Nb$_{5}$B$_{6}$ in Cmmm, #65, a < b setting by PBEsol (remark: not checked against measurements) => Fermi surface area summed over both spins 24.8 Å⁻², mean Fermi velocity 6.35 ×10⁵ m/s, density of states at the Fermi level 0.277 states/(eV atom)
Lu$_{2}$Au$_{2}$In in P4/mbm, #127 by r²SCAN + SOC (remark: not checked against measurements; the lattice has imaginary phonons at 295 K in one or more functionals) => Fermi surface area summed over both spins 17.9 Å⁻², mean Fermi velocity 5.60 ×10⁵ m/s, density of states at the Fermi level 0.515 states/(eV atom)